Simulation summary

* association complex formed by MoH2(O)Cl2 and BH3 in the gas phase before they exchange ligands to yield MoH3(O)Cl and BH2Cl, singlet: ωB97X-D3(BJ) r_B–Cl (bond formed during the reaction) 3.45 Å, MBO of the B–Cl bond that forms in the reaction 0.00
* a single Ni adatom on 4H-SiC(0001), with one H on each top Si atom: rev-vdW-DF2 (remark: the same calculation in r2SCAN+rVV10 missed its lab check on barriers) adatom migration barrier for hopping in the most favorable direction 0.406 eV
* rocksalt (RS) Al0.67Sc0.33N supercell with substitutional doping of 4.17 Si per 100 cations and 4.17 C per 100 anions, stress-free, one quasi-random Al30Sc16Si2C2N46 cell: LDA (remark: the same calculation in r2SCAN+rVV10 missed its lab check) energy relative to the wurtzite phase 52.4 meV per formula unit
* alpha-aluminum(III) oxide (space group #167), Hf–N complex (Hf_{Al}–N_{O}), charge +1, spin 1/2, about C1 symmetry, nucleus: Al with 5 O at 1.86 to 2.00 Å and 1 N at 1.91 Å, 1.91 Å from the atom with the most spin: DD-PBE0 on HSE06 geometries (remark: the isotropic part lacks core polarization) isotropic hyperfine parameter a for ²⁷Al -20.2 MHz, ²⁷Al anisotropic hyperfine constant b (A∥ = a + 2b) 1.33 MHz
* SiO2(101) (α-cristobalite, 4.9 single silanols/nm²), reaction O-SiH2(NMe2)* + H2O → O-SiH2(OH)* + HNMe2 (co-reactant's ligand exchange; following O-H* + SiH2(NMe2)2 → O-SiH2(NMe2)* + HNMe2; the grafted Si is bonded to one O of the surface), 1.63 nm² cell: HSE06-D3(BJ)//r2SCAN+rVV10 with a ωB97M-V cluster correction (remark: not checked against measurements) adsorption energy E_ads of the reactant (negative = exothermic) -0.69 eV, energy of the separated products relative to the separated reactants -0.07 eV, reaction energy ΔE_r before product desorption, referenced to the separated reactants -0.77 eV, desorption energy of the gas-phase product 0.70 eV
* a-Ga-Zn-O (cation ratio Ga:Zn = 5:1), O atom (bonded to 3 Ga at 1.85 to 1.89 Å) (the 3rd highest in coupling of 4 such), defect-free, quenched sample 8: r2SCAN with semicore states (remark: such values missed their lab check; a learned potential made the glass) ¹⁷O quadrupole coupling C_Q (eQV_zz/h) 5.75 MHz
* alpha-beryllium monoxide, vacancy–H complex (V_{O}–H_{i}), charge -3, C1 symmetry, local vibrational mode: the highest of 3, mainly a stretch of Be-H: RPBE at r2SCAN's lattice (remark: rough, as the stretch pulls hard on its neighbours) vibrational wavenumber in the harmonic approximation using a cell with 104 sites and a single k point 2040 1/cm
* Ta-O bond breaking by F⁻(aq) in Ta2O5 modeled as a TaO(OH)2-OTaO(OH)2 cluster, 2 further explicit waters, etchant at 1 mol/L, a path on which the metal first binds the new group: ωB97M-V/SMD//B3LYP-D4 (remark: this method missed its lab check; rough, as its top isn't a saddle; the metal has fewer neighbors than in many solids, so may react far more easily than its film; the metal may hold too few waters; ωB97M-V's barriers on metals are below measured ones; forms with a further bridge, which can be much lower, were left out) ΔG‡ component at 25 °C from the electronic energy in vacuum 25.0 kJ/mol, implicit solvation term in ΔG‡ (25 °C) 26.3 kJ/mol, vibrational zero-point term in the activation Gibbs energy at T = 25 °C -5.7 kJ/mol, thermal enthalpy part of the Gibbs energy barrier at 25 °C 0.6 kJ/mol, −TΔ‡S (25 °C) -2.9 kJ/mol
* Si3H8 on CH3O-covered, Si-terminated TaSi2(10-12) (CH3O coverage 7.9 nm⁻²), 1.53 nm² cell: r2SCAN+rVV10//rev-vdW-DF2 (remark: the layer has a lower arrangement that the search missed; the search may have missed a lower arrangement of the layer; may include a further rebuilding of the surface; a rough estimate, and no saddle; the path's top lies elsewhere) E_barrier for adlayer penetration, from the gas phase 2.11 eV
* diffusion of the substitutional Si–V_Al complex along the [1-10]-axis Σ3 (111) symmetric tilt grain boundary of IrAl (CsCl type): RPBE (remark: not checked against measurements) activation energy for migration along [1-10] 1.69 eV, activation energy for migration along [11-2] 1.69 eV, excess migration barrier over bulk for the easiest direction -0.63 eV, migration barrier in the easiest direction minus the bulk's, plus the segregation energy 0.05 eV
* Ni at the Σ17 (410) symmetric tilt grain boundary about [001] in fcc Cu, 1.26 solute atoms per nm²: r²SCAN (remark: this method missed its lab check; the solute's site lies off the boundary plane) E_seg at the most stable site (reference: most stable site in bulk Cu, negative = bound) 0.00 eV
* bare Co(0001), surface Co atom (bonded to 9 Co, and to 2 C of the adsorbate; 0.2 Å above the adsorbate-free surface's top heavy atom) beside intact adsorbed Mo(C6H6)2, coverage 1.19 per nm²: r2SCAN ΔSCF on r2SCAN+rVV10 geometries (remark: its lab check passed, but had no case like this; partly dissociated, with a bond stretched by over 18%; its calibration, in a metal, may not carry over; about the mean of a spin-split line) Co 2p3/2 BE (vs. E_F, one-point calibration to experiment) 778.31 eV
* single F atom adsorbed on Mo(100): r2SCAN+rVV10 (remark: this method missed its lab check on barriers; the slab's magnetism may be an artefact) adatom migration barrier for hopping in the most favorable direction 0.173 eV
* monoclinic zirconium(IV) oxide (space group #14), Al–F complex (Al_{Zr}–F_{O}), charge +1, spin 1/2, on the O site with 3 Zr at a mean 2.09 Å, about C1 symmetry, nucleus: O with 3 Zr at 2.13 to 2.24 Å and 1 O at 2.38 Å, with the most spin: HSE06 (remark: a lower, rearranged state exists) smallest-magnitude principal value of the ¹⁷O hyperfine tensor 54.2 MHz, intermediate-magnitude principal value of the ¹⁷O hyperfine tensor 54.9 MHz, principal component of A(¹⁷O) with the largest absolute value -278 MHz, core-polarization contribution to the ¹⁷O isotropic hyperfine coupling constant 95.3 MHz
* (111)-oriented BaTiO3/CaTiO3 perovskite superlattice, 3 and 1 cation planes in turn, stress-free, space group P1, pseudocubic axes a ≤ b ≤ c: r2SCAN+rVV10 (remark: this method missed its lab check; the cell is polar, so this may be a frozen ferroelectric's response) wavenumber of the soft transverse optical phonon polarised along a 68 1/cm, frequency of the b-polarised soft phonon 106 1/cm, ω_soft (E ∥ c) 173 1/cm, relative contribution of the soft mode to the lattice dielectric constant along a 0.41, fraction of the b-axis ionic permittivity due to the soft mode 0.15, relative weight of the soft mode in the phonon part of the permittivity (E ∥ c) 0.23
* the gas-phase protolysis SiHFI2 + HF → SiF2I2 + H2: ωB97M-V//ωB97X-D3(BJ) (remark: this method missed its lab check on activation energies) Δ‡H at 298 K (singlet PES, referenced to separated reactants) 126.7 kJ/mol
* one sulfur atom incorporated substitutionally on the silicon sublattice of tetragonal MoSi2 at 2.3 Å below the Mo/Si-terminated (110) surface: rev-vdW-DF2 (remark: this method missed its lab check on pure metals) substitution energy of S for Si (S referenced to gas-phase H2S minus H2, Si to solid Si) 0.70 eV, segregation energy E_seg with respect to the same type of site at a depth of 4.5 Å (negative if this site is favoured) -0.24 eV
* ordered Mg0.125Zn0.875Se (space group #216), Re replacing Zn, an ordered alloy, on the 4b site with 4 Se neighbours at a mean 2.47 Å: r2SCAN with HSE06 band edges (remark: spin-orbit coupling matters here, and is left out; less sure for a partly filled d or f shell; a charge may not be stable; an unsure finite-size correction; the host's gap may be too narrow) charge-state transition level (+3/+2) referenced to the VBM 0.22 eV, charge-state transition level (+3/+2) under the CBM 2.28 eV
* gallium mononitride (GaN), Mn–S complex (Mn_{Ga}–S_{N}), in its lowest form at each charge: HSE06 (remark: not checked against measurements) lowest principal value of the defect elastic dipole, q = +1, Fermi energy at the valence-band maximum (expansion positive) 13.7 eV, intermediate principal component of the defect elastic dipole in charge state +1, Fermi energy at the valence-band maximum, positive for a defect that expands the host 15.3 eV, elastic dipole tensor, max. principal value (q = +1, E_F at VBM, > 0 for expansion) 21.5 eV
* bixbyite diindium trioxide (space group #206), Si–Zn complex (Si_{In}–Zn_{In}), charge 0, C1 symmetry, local vibrational mode: the highest of 4 found about its light atoms, mainly a stretch of O-Si: RPBE at r2SCAN's lattice (remark: its lab check passed, but had no case like this; the structure may be metastable in r2SCAN) ν_harm 776 1/cm
* GaSb (F-43m) with Sn on 3.12% of the Sb sites (5.5×10²⁰ cm⁻³), periodic array of neutral dopants, at the undoped r2SCAN+rVV10 lattice, no spin-orbit coupling: TASK on r2SCAN geometries (remark: the same calculation in HSE06 missed its lab check) band-filling shift of the absorption edge for as many holes in the rigid bands of the dopant-free host 0.504 eV, Drude effective mass for an equal density of holes in the rigid bands of the undoped host 0.306 m0, ħω_p (unscreened, undoped host in the RBA, equal hole density) 1.57 eV
* amorphous 2:1:1 indium-gallium-zinc oxide, O atom (bonded to 3 In and 1 Zn; 2.68 Å from the defect) at an O vacancy (charge 0; the missing O was bonded to 3 In and 1 Zn; nearest metals Zn at 1.5 Å, In at 2.1 Å, In at 2.1 Å, In at 2.6 Å and In at 3.5 Å): r²SCAN (remark: not checked against measurements; a learned potential made the glass; it may ionize in a larger cell; with the core hole its sign may differ) O 1s BE shift (initial state only) vs. mean O BE of the defect-free film -0.12 eV, O 1s binding energy shift in the initial-state approximation, relative to the same atom without the defect 0.30 eV
* bulk MgF2 (space group P42/mnm), etch reaction MgF2(s) + C2H6(g) → MgF(C2H5)(g) + HF(g): RPBE//r2SCAN+rVV10 (remark: only r2SCAN+rVV10 has a lab check's verdict) overall reaction energy, normalized per atom removed 5.12 eV
* amorphous 2:1:3 indium-gallium-zinc oxide, Zn atom (bonded to 4 O; 3.64 Å from the defect) at an O vacancy holding one H (charge -1; as H on metal; the missing O was bonded to 2 In, 1 Ga and 1 Zn; nearest metals In at 1.8 Å, In at 2.2 Å, Ga at 2.4 Å, Zn at 2.8 Å and Zn at 3.4 Å): r²SCAN (remark: such values missed their lab check; a learned potential made the glass; it may ionize in a larger cell; metals trap two of the electrons, and in HSE06 such forms are almost never as stable as charge +1; includes a lasting rearrangement of the glass) QCC C_Q for Zn-67 13.5 MHz, EFG asymmetry parameter η 0.73
* adsorbate-free AlSb(110), reaction AsH2C(CH3)3(g) → AsHC(CH3)3* + H* (dissociative adsorption; AsHC(CH3)3 goes to the Al atom and H to the Sb atom) at two bonded surface atoms (bare Al and bare Sb), 1.61 nm² cell: rev-vdW-DF2//r2SCAN+rVV10 (remark: not checked against measurements) E_ads before reaction (negative = bound) -0.97 eV, energy of the product relative to the separated reactants -0.48 eV
* bare AlN (10-10) substrate, N atom (in C2H6N; bonded to 2 C, and to Al of the surface) of reacted HfCp(NMe2)3 (split into C9H17HfN2 (on Al and N) and C2H6N (on Al)), coverage 0.59 per nm²: r2SCAN on r2SCAN+rVV10 geometries (remark: other products may be lower) ground-state partial charge on N from Bader analysis -1.44 e, q_Bader(N) with the core hole (hole charge included) -1.29 e, adsorbate Bader electron gain in the core-hole state (overstates charge transfer) 0.18
* Si2H6* + I* → SiH3SiH2* + HI* step on Si-terminated Mo3Si(110) bearing an I precoverage of 5.9 atoms per nm², 1.35 nm² cell: harmonic transition-state theory on rev-vdW-DF2 (remark: this method missed its lab check on clean surfaces' barriers; it may split as it lands; the barrier may be too high, as the path starts above the reactants' lowest state; the layer rearranges into a higher form than its reference, and a lower one may exist) log10 of the forward rate coefficient in s⁻¹ per surface site at 200 °C, for unit coverages of the reactants -1.9, log10 of the forward rate coefficient in s⁻¹ per surface site at 300 °C, for unit coverages of the reactants 0.4, log10 of the forward rate coefficient in s⁻¹ per surface site at 400 °C, for unit coverages of the reactants 2.0
* surface-fluorinated rutile-type SnO2(110) with an areal F density of 9.3 nm⁻², reaction Sn* + 4 F* + CO(g) → Sn vacancy + SnF4(CO)(g) at a top Sn atom (originally bonded to 5 O and 1 F), 1.29 nm² cell: RPBE//r2SCAN+rVV10 (remark: not checked against measurements; sensitive to the slab's thickness) overall reaction energy, normalized per atom removed 2.58 eV
* halite-structure MgO with 4 Sc and 2 vacancies on the Mg sublattice per 16 formula units, lowest arrangement found, stress-free, space group C2/m: r2SCAN+rVV10 (remark: not checked against measurements) average length of the bonds to scandium 2.095 Å, shortest Sc–X bond (X = any bonded atom) 1.951 Å, Sc effective coordination number 5.6, maximum displacement of scandium atoms from their ideal sites 0.25 Å, average length of the bonds to magnesium 2.102 Å, shortest Mg–X bond (X = any bonded atom) 1.975 Å
* a free-standing (100) film of 6 cation layers cut from polar orthorhombic (Pca21) Hf0.5Zr0.5O2, polar axis c, Hf and Zr in alternate planes, 1×2 cell, bare, doped with 1 Ce for Hf per 51 Å² cell, dopants in the middle layers: one-shot HSE06 on r2SCAN+rVV10 orbitals and geometries (remark: not checked against measurements; the k-mesh can miss a band edge) ionisation energy at the face with the higher vacuum level before doping 8.36 eV, ionization energy of the face with the lower pre-doping vacuum level 8.11 eV, EA, face with the higher undoped vacuum level 3.83 eV, χ at the face whose vacuum level was lower before doping 3.59 eV, computed E_gap (counting any surface states) 4.52 eV
* F substituting for O at the 180° domain wall on (100) in tetragonal BaTiO3, with a and b clamped to SrTiO3, charge +1, defect at (0.5, 0.5, 0) of the non-polar parent's cell, one defect per 65 Å² of wall: r2SCAN+rVV10 distance from F to its nearest bonded neighbour at the lowest-energy domain-wall site 2.23 Å, Bader partial charge of the fluorine atom at its most favorable site at the domain wall -0.84 e, shortest bond distance around F in the more stable domain 2.20 Å, net atomic charge of F from Bader analysis, preferred domain -0.84 e
* initially clean Al(110) with 1.1 O atoms added per nm², recoil ejection of AlO from the surface, kick along the outward normal to the group AlO as a whole with ligands that it shared with its neighbours, which has 6 Al-Al and 2 O-Al bonds to the surface and whose Al lies 0.43 Å below the highest atom, 0.90 nm² cell at 0 K, one trajectory after a recoil of 6.105 eV, the departing fragment being the kicked atoms with any ligands that hung on them, less any that have broken away: r2SCAN molecular dynamics backward pull on the departing fragment at 103.42 fs -1.40 eV/Å, backward pull on the departing fragment at 127.47 fs 1.45 eV/Å, backward pull on the departing fragment at 186.27 fs 0.04 eV/Å